Compound & Space group & System & Theory & Remark & Substitution energy [eV] \\
\hline
tetragonal scandium platinum silicide (ScPt2Si2) & P4/nmm & tantalum atom occupying a scandium lattice site (Ta_{Sc}), 1-in-8 replacement & PET-OMat-S (machine-learned potential) & - & 2.40 \\
hexagonal calcium cobalt arsenide (CaCo6As4) & P-6m2 & iron atom occupying a cobalt lattice site (Fe_{Co}) (11-fold site), 1-in-18 replacement & mBEEF & doubtful: it includes the strain energy of another functional's geometry & -0.41 \\